Simulation summary

Within r2SCAN + transition-state theory, a pair of H atoms in an O vacancy of amorphous InGaZnO₄ (cooling rate 3 K/ps) (mean over sites) (remark: a learned potential made the glass; not checked against measurements; only 4 of 8 sites gave a value; in r2SCAN it would probably ionise first at some sites) is found to have a log10 of the lowest-barrier hop rate per second, two H on metals → one H on metal + hydroxyl, charge 0, 100 °C of -2.6, a log10 of the lowest-barrier hop rate per second, two H on metals → one H on metal + hydroxyl, charge 0, 250 °C of 1.9 and a log10 of the lowest-barrier hop rate per second, two H on metals → one H on metal + hydroxyl, charge 0, 400 °C of 4.4.